When In5N2P2As (R3m) (+2.4% biaxial strain in the (0001) plane, other dimensions held) is calculated with TASK, the density of states within about 0.2 eV of the Fermi energy is 0.059 states/eV per atom.

When Rb3TaSeTe3 (R3m, No. 160) is calculated with r²SCAN (remark: without LO-TO splitting), the highest Γ-point phonon frequency is 282 cm⁻¹.